Simulation summary

With HSE06, we obtain for Tl₃I₂Br [Cmmm, orthorhombic] a theoretical minimum direct band gap of 2.42 eV.

With HSE06, we obtain for Cs3Cd2I2Br5 [I4/mmm] a theoretical minimum direct band gap of 2.64 eV.

Calculations on CaLaO₄B [Pnma, orthorhombic] with HSE06 yield a theoretical minimum direct band gap of 5.49 eV.

Calculations on W₄Mg₃Se₈Br₆ [P312, trigonal] with HSE06 yield a theoretical minimum direct band gap of 2.03 eV.

With HSE06, we obtain for BiLaGeO₅ [Cc, monoclinic] a theoretical minimum direct band gap of 3.85 eV.

Calculations on Tl3MoO4(HTeO3)·2H2O [P1] with HSE06 yield a theoretical minimum direct band gap of 4.04 eV and a theoretical Eg (with SOC) of 3.89 eV.

Calculations on iron indium oxide (FeIn₃O₆) [Ia-3, cubic] with r2SCAN+U yield a theoretical minimum direct band gap of 2.22 eV.

Calculations on rubidium beryllium niobium oxide (RbBeNbO₄) [P2₁, monoclinic] with r2SCAN yield a theoretical minimum direct band gap of 4.72 eV.

Calculations on GeAsP [Cmc2₁, orthorhombic] with HSE06 yield a theoretical minimum direct band gap of 2.24 eV.

Calculations on AcBO₃ [P6₃mc, hexagonal] with HSE06 yield a theoretical minimum direct band gap of 6.00 eV.

Calculations on potassium titanium tantalum oxide (KTi₃TaO₉) [Pmn2₁, orthorhombic] with HSE06 yield a theoretical minimum direct band gap of 4.68 eV and a theoretical Eg (with SOC) of 4.49 eV.

With HSE06, we obtain for Ag₂MoO₆Te [R3, rhombohedral] a theoretical minimum direct band gap of 3.40 eV and a theoretical Eg (with SOC) of 3.17 eV.

Calculations on CrSbS₃ [Pnma, orthorhombic] with HSE06 yield a theoretical minimum direct band gap of 2.16 eV.

With HSE06, we obtain for ReO3-type WO₃ a theoretical minimum direct band gap of 2.81 eV. When WO3 (P21/c) is measured, the smallest direct gap is 3.5 eV (direct optical gap, photoelectrochemical).

With r2SCAN, we obtain for strontium mercury oxide (SrHgO₂) [R-3m, rhombohedral] a theoretical minimum direct band gap of 3.30 eV.

Calculations on 1T-ZrS₂ [P-3m1, trigonal] with HSE06 yield a theoretical minimum direct band gap of 2.38 eV.